When CoCu2Al8 [C2/m] is calculated with MS-B86bl, the D(E) averaged from about 0.4 eV below to about 0.4 eV above E$_F$ is 0.311 states/eV per atom.
When an Al substitutional on In (Al$_{\mathrm{In}}$) (12-fold site) in Ca$_3$In$_4$Ge$_2$ [P31m] (1 in 12) is calculated with vdW-DF3-opt2, the D(E) averaged from about 0.4 eV below to about 0.4 eV above E$_F$ is 0.377 states/eV per atom.
When Y$_6$Rh$_5$Ga [C2/m] is calculated with vdW-DF, the D(E) averaged from about 0.4 eV below to about 0.4 eV above E$_F$ is 0.559 states/eV per atom.
When a neutral Nb-on-Mo antisite in NbMoPt2Al4 [Pmm2] (32-atom cell) is calculated with HSEsol (remark: doubtful: a reported test of magnetic order or of stability may not show what is said of it), the D(E) averaged from about 0.4 eV below to about 0.4 eV above E$_F$ is 0.402 states/eV per atom.
We ran OFR2 on Pb substituting for Sb in Y5Sb3 [P63/mcm] (1 in 12) and found that its D(E) averaged from about 0.4 eV below to about 0.4 eV above E$_F$ is 0.771 states/eV per atom.
We ran DFT (PBEsol) on CaAuBi$_2$ [P4/nmm] and found that its D(E) averaged from about 0.4 eV below to about 0.4 eV above E$_F$ is 0.529 states/eV per atom.
When a neutral Fe vacancy (V$_{\mathrm{Fe}}$) (next to 3 Fe and 7 Ga) in ZrFe$_5$Ga$_7$ [Cm] (26-atom cell) is calculated with HSE06 hybrid DFT, the D(E) averaged from about 0.4 eV below to about 0.4 eV above E$_F$ is 0.301 states/eV per atom, the near-E$_F$ spin polarization is -21.42 %, the total magnetization of the cell is 22.87 μ_B and the maximum spin magnetic moment on a single atom is 3.016 μ_B.
When a Mg substitutional on Co (Mg$_{\mathrm{Co}}$) in Co$_2$AuS$_4$ [I4$_1$/amd] (1 in 8) is calculated with DFT (PBEsol), the D(E) averaged from about 0.4 eV below to about 0.4 eV above E$_F$ is 0.541 states/eV per atom.